{"formula": "CuInS₂ (110) (I4̄2d)/HfGeTe₄ (010) (Cmc2₁) interface", "xc": "r2SCAN+rVV10 with HSE06 band edges", "valence offset (film less substrate) [eV]": -0.59, "conduction offset (film less substrate) [eV]": -0.06}